DFT results

- trigonal BaOs2O6 [P-31m]: r²SCAN shifted to the HSE06 gap ordinary index n_o at 589 nm (E ⊥ c) 3.08, refractive index along the c axis at 589 nm 2.17